Computed values

Within r2SCAN+rVV10, the reaction O-GaEt(OH)* + H2O → O-Ga(OH)2* + C2H6 (co-reactant's ligand exchange; following O-H* + GaEt3 → O-GaEt2* + C2H6 and then O-GaEt2* + H2O → O-GaEt(OH)* + C2H6; the grafted Ga is bonded to one O and one OH of the surface) on α-cristobalite SiO2(101) at a hydroxyl coverage of 4.9 nm⁻² (one OH per silanol Si) (1.63 nm² supercell) (remark: not checked against measurements; includes a rearrangement of the surface) is found to have an adsorption energy E_ads of the reactant (negative = exothermic) of -1.02 eV.